Simulation summary

Task: estimate the r²SCAN result for GaRuMg (Pmmm) (+1.6% biaxial strain in the (100) plane).
Answer: lowest zone-center optical phonon frequency (negative if imaginary) 142.7 cm-1

Q: What does GGA-PBEsol give for MgSrSb (I4/mmm) (at 4 GPa)?
A: The lowest zone-center optical phonon frequency (negative if imaginary) is 68.59 cm-1.

Task: estimate the SevenNet-l3i5 (machine-learned potential) result for Mo4TaNb2 (R3m).
Answer: lowest zone-center optical phonon frequency (negative if imaginary) 101.6 cm-1

Q: What does AM05 give for CuAu-type PtNi?
A: The lowest zone-center optical phonon frequency (negative if imaginary) is 192.8 cm-1.

Q: What does LDA+SOC give for KCsGeCl6 (F-43m)?
A: The lowest zone-center optical phonon frequency (negative if imaginary) is 45.74 cm-1.

Task: estimate the SevenNet-0 (machine-learned potential) result for MoNbVP3 (R3) (+0.8% biaxial strain in the (0001) plane).
Answer: lowest zone-center optical phonon frequency (negative if imaginary) 105.0 cm-1

Task: estimate the PET-OMat-S (machine-learned potential) result for Sc7GaN8 (Cmmm).
Answer: lowest zone-center optical phonon frequency (negative if imaginary) 102.3 cm-1

Q: What does GGA-PBEsol give for ordered BaZr0.5Ti0.5N2 (P4mm) (+2.4% biaxial strain in the (001) plane, other dimensions held)?
A: The lowest zone-center optical phonon frequency (negative if imaginary) is 70.30 cm-1.